compound & symmetry & system & theory & remark & result \\
\hline
monoclinic HfO2 & P21/c & interstitial Hf, in its lowest form at each charge & r2SCAN & a doubtful state; not checked against measurements & (4+/3+) defect level above the top of the valence band 2.48 eV; pressure coefficient of the (+4/+3) transition level relative to the valence band maximum -10 meV/GPa; pressure dependence of the (+4/+3) level depth below E$_{C}$, d(E$_{C}$ − E$_{T}$)/dP 16 meV/GPa \\
2H-WS2 & P63/mmc & interstitial As & r²SCAN+rVV10 with HSE06 band edges & a lower state may be missing & (2+/+) defect level above the top of the valence band 0.33 eV; (2+/+) defect level below the bottom of the conduction band 1.25 eV; (+/−) defect level above the top of the valence band 0.57 eV; (+/−) defect level below the bottom of the conduction band 1.01 eV \\
2H-MoS$_{2}$ & - & $\mathrm{Mg_{i}}$ defect & r²SCAN+rVV10 with HSE06 band edges & a lower state may be missing; may be too deep; a charge may not be stable; only probably shallow & (+/0) defect level above the top of the valence band 1.39 eV; (+/0) defect level below the bottom of the conduction band 0.09 eV \\
alpha-Si$_{3}$N$_{4}$ & - & $\mathrm{Mg_{i}}$ defect & G0W0 from r²SCAN + r²SCAN relaxation energies & a lower state may be missing; the host's gap may be too narrow; not converged with the cell's size; not checked against measurements & (2+/0) defect level above the top of the valence band 4.73 eV \\
2H-WSe$_{2}$ & - & $\mathrm{Cl_{i}}$ defect & r²SCAN+rVV10 with HSE06 band edges & a lower state may be missing & (+/−) defect level above the top of the valence band 0.23 eV; (+/−) defect level below the bottom of the conduction band 1.27 eV \\
beta-SiC & - & $\mathrm{Zr_{C}}$ defect & HSE06 & less sure for a partly filled d or f shell; a charge may not be stable & (4+/3+) defect level above the top of the valence band 0.11 eV; (4+/3+) defect level below the bottom of the conduction band 2.12 eV; (2+/+) defect level above the top of the valence band 1.44 eV; (2+/+) defect level below the bottom of the conduction band 0.79 eV; (+/0) defect level above the top of the valence band 1.53 eV; (+/0) defect level below the bottom of the conduction band 0.69 eV \\
ordered Hf$_{0.5}$Zr$_{0.5}$O$_{2}$ & Cmmm & $\mathrm{Si_{Zr}}$ defect & HSE06 & the host's gap may be too narrow & (4+/0) defect level above the top of the valence band 0.74 eV; (4+/0) defect level below the bottom of the conduction band 4.58 eV \\